First-principles data

CH2F2 on p(2×2)-O/Ir(111), 0.25 ML O in fcc hollows, molecular adsorption, coverage 0.98 nm⁻² / r²SCAN+rVV10 / shortest F(adsorbate)-Ir(surface) bond length: 2.62 Å / largest change in C-F bond length on adsorption: 0.025 Å / largest change in C-H bond length on adsorption: -0.002 Å